DFT results

Q: What does HSE06@PBE give for a sheet of In2Te5?
A: The calculated energy band gap is 1.68 eV.

Q: What does DFT (LDA) give for hcp Cu (10-10) (thickness t = 13.1 Å) (remark: doubtful: it includes the strain energy of another functional's geometry)?
A: The surface formation energy is 1.85 J m⁻².
When Cu (Fm-3m) is measured, the mean surface energy is 1.67 J/m².

Task: estimate the DFT (PBE) result for the neutral potassium vacancy in K2TaNbO6 (P4/mmm, tetragonal) (calculated in a cell of 30 atoms) (remark: doubtful).
Answer: total magnetization of the cell 0.369 μ_B and largest local magnetic moment (spin contribution) 0.024 μ_B

Task: estimate the SevenNet-l3i5 (machine-learned potential) result for the neutral yttrium vacancy in YNbO4 (P2/c, monoclinic) (24-atom host supercell, chemical potentials taken from the elemental phases).
Answer: formation energy E_f 12.77 eV

Q: What does PET-OMat-S (machine-learned potential) give for Co2Ni3 (Immm, orthorhombic) (remark: without LO-TO splitting)?
A: The highest-frequency Γ mode without LO–TO splitting is 264 1/cm.

Task: estimate the DFT (PBE) result for η-AuSn4 (001) (Ccce, orthorhombic) (thickness t = 6.7 Å).
Answer: average DOS within approximately ±0.2 eV of the Fermi level 0.559 states/eV per atom

Task: estimate the DFT (PBEsol) result for B2 FeRh (110) (Pm-3m, cubic) (thickness t = 10.5 Å).
Answer: surface formation energy 2.25 J m⁻²

Task: estimate the PET-OMAD-S (machine-learned potential) result for AuCu2Sn3 (C2/m, monoclinic).
Answer: enthalpy of formation -0.11 eV/atom